First-principles data

When a surface Ga atom (bonded to 3 O, and to N of the adsorbate; 1.0 Å below the adsorbate-free surface's top heavy atom) beside reacted Ta(NMe2)5 (split into C8H24N4Ta (on Ga and O) and C2H6N (on Ga)) on bare amorphous InGaZnO4 (coverage 0.86 per nm²) is calculated with PBEsol ΔSCF on r2SCAN+rVV10 geometries (remark: its lab check passed, but had no case like this; one small patch, and a learned potential made the glass; its calibration, in a metal, may not carry over; other products may be lower), the core-level Ga 2p3/2 binding energy (from the vacuum level of the adsorbate-free surface, calibrated to one measured line) is 1123.12 eV.